Simulation summary

formula & symmetry & theory & magnetic moment [μB per atom] \\
\hline
BeAs$_{2}$O$_{6}$ & P$\bar{3}$1m, no. 162 & DFT (r2SCAN) & 0.00 \\